DFT results

* α-cristobalite SiO₂ (101) with silanol number αOH = 4.9 nm⁻² (single silanols), C atom (in C16H42N4Zr; bonded to 3 H and C; one of 8 alike) of reacted Zr(NEt2)4 (turned into C16H42N4Zr (with H2 from the slab, on O)), coverage 0.61 per nm²: HSE06 ΔSCF on r²SCAN+rVV10 geometries (remark: its lab check passed, but had no case like this; other products may be lower) core-level C 1s binding energy (from the vacuum level of the adsorbate-free surface, calibrated to one measured line) 290.73 eV